DFT results

Compound	Case	Functional	Remark	Result
amorphous HfO2 with 6.7 OH per nm²	methoxo(methyl)bis(methylcyclopentadienyl)hafnium adsorbed on a full inhibitor layer of acetylacetone (enol) (bound by Hacac + OH* → C5H7O2* + H2O; 3.3 per nm²), less one molecule per cell,, 1.19 nm² cell, gas at 10 Pa	transition-state theory on rev-vdW-DF2//r2SCAN+rVV10	not checked against measurements; one patch of a glass that a learned potential made; with estimated vibrations	log10 θeq of the intact molecule at 250 °C, neglecting reactions -8.5
bare Mo(110) slab	MoCl5 adsorbed on a full inhibitor layer of diethyl sulfide (bound by Et2S → C2H5S* + C2H5*; 2.6 per nm²), less one molecule per cell,, at a gas pressure of 10 Pa, in a 1.54 nm² simulation cell	transition-state theory on optB88-vdW//r2SCAN+rVV10	not checked against measurements; the reference layer relaxed to a lower form; with estimated vibrations	log10 θeq of the intact molecule at 400 °C, neglecting reactions 0.0